Calculated properties

Q: What does r²SCAN+rVV10 give for europium-doped tetragonal Hf<sub>0.5</sub>Zr<sub>0.5</sub>O<sub>2</sub> (space group P42/nmc) with Eu on 6.25% of its cation sites and compensating vacancies on 1.56% of its O sites (cell and ions relaxed to zero stress, single Hf<sub>15</sub>Zr<sub>15</sub>Eu<sub>2</sub>O<sub>63</sub> SQS cell)?
A: The mean Bader charge on Eu atoms is 2.23 e, the mean Bader charge on Hf atoms is 2.73 e, the mean Bader charge on Zr atoms is 2.69 e and the mean Bader charge on O atoms is -1.36 e.

Task: estimate the r²SCAN+rVV10 result for polar orthorhombic (Pca21) Hf<sub>0.5</sub>Zr<sub>0.5</sub>O<sub>2</sub> with Eu on 18.8% of the cation sites and compensating vacancies on 4.69% of the O sites (cell and ions relaxed to zero stress, single Hf<sub>13</sub>Zr<sub>13</sub>Eu<sub>6</sub>O<sub>61</sub> SQS cell) (remark: the polar phase is strongly distorted; a more distorted form of the stress-free polar phase is lower).
Answer: mean Bader charge on Eu atoms 2.21 e, mean Bader charge on Hf atoms 2.72 e, mean Bader charge on Zr atoms 2.67 e and mean Bader charge on O atoms -1.37 e

Q: What does r²SCAN+rVV10 give for polar orthorhombic (Pca21) HfO<sub>2</sub> with Eu on 6.25% of the cation sites and compensating vacancies on 1.56% of the O sites (cell and ions relaxed to zero stress, single Hf<sub>30</sub>Eu<sub>2</sub>O<sub>63</sub> SQS cell)?
A: The mean Bader charge on Eu atoms is 2.20 e, the mean Bader charge on Hf atoms is 2.73 e and the mean Bader charge on O atoms is -1.37 e.